{"compound": "gaseous RhCl4", "system": "name: rhodium tetrachloride", "method": "ωB97X-D3(BJ)", "minimum center–ligand bond length r(Rh–Cl) [Å]": 2.159, "max. central atom-ligand distance d(Rh-Cl) [Å]": 2.198, "minimum bond angle θ(Cl–Rh–Cl) [deg]": 100, "widest Cl–Rh–Cl angle [deg]": 144}